DFT results

We ran PET-OMat-S (machine-learned potential) on orthorhombic GeS (Pnma, orthorhombic) (remark: doubtful: it includes the strain energy of another functional's geometry) and found that its heat of formation is -0.26 eV atom⁻¹. In the lab, GeS (Pnma) shows a formation enthalpy of -69 kJ/mol (298 K).

We ran GGA-PBE on a substitutional S impurity at the N site (S_N) in TiN (substitution level 1/16) and found that its DOS near EF (about ±0.4 eV) is 0.434 states/eV per atom.

When a (10-10)-cut slab of MnSb (thickness ~10 Å, P replacing the outermost Sb atoms) is calculated with GGA-PBEsol, the magnetic moment per atom is 1.51 μB per atom.

When a substitutional P impurity at the Se site (P_Se) in MoSeTe (P-3m1, trigonal) (substitution level 1/8) is calculated with r²SCAN (remark: doubtful: it includes the strain energy of another functional's geometry), the energy of substitution is 1.14 eV.

When Cs2AgInCl6 double perovskite is calculated with revPBE, the heat of formation is -1.52 eV atom⁻¹.

We ran GGA-PBEsol on BaSr2Cl6 (P-6, hexagonal) (remark: doubtful) and found that its directionally averaged hole effective mass (harmonic mean) is 1.249 m0.

When the (100) surface of tetragonal YOF (P4/nmm) (7.6 Å film) is calculated with r²SCAN, the average nearest-neighbor distance is 2.191 angstrom, the slab thickness between the outermost nuclei is 5.942 angstrom and the shortest interatomic contact is 2.129 angstrom.

When a sheet of LuVS6 (Pm) (2 layers) is calculated with vdW-DF-C09, the cleavage energy is 0.52 J m⁻².